Simulation summary

Q: What does DD-RSH-CAM give for Zn on Mo's site in 3R-MoS2 in R3m (remark: a charge may not be stable)?
A: The transition level ε(2-/3-) measured down from the CBM is 0.03 eV.